Task: estimate the PET-OMat-S (machine-learned potential) result for monoclinic CdHg₄ZnTe₆ [Cm].
Answer: compression modulus 34 GPa